Task: estimate the r2SCAN+rVV10 result for a Si atom (bonded to 4 F, and to O of the surface) of intact adsorbed SiF4 on clean MgO(100) slab (θ = 0.71 nm⁻²).
Answer: length of the Si–F bond 1.66 Å, Si(adsorbate)-O(surface) bond distance 1.64 Å and vertical position with respect to the top non-H surface atom prior to adsorption 1.8 Å

Q: What does r2SCAN+rVV10 give for a Si atom (in F2Si; bonded to 2 F, and to 2 Si of the surface) of reacted SiF2 (inserted into a surface Si-Si bond) on Si(100)-(2×1), with one H on each dimer atom (coverage 0.85 per nm²) (remark: other products may be lower)?
A: The length of the Si–F bond is 1.60 Å, the adsorbate–surface Si–Si bond length is 2.34 Å and the vertical position with respect to the top non-H surface atom prior to adsorption is 1.5 Å.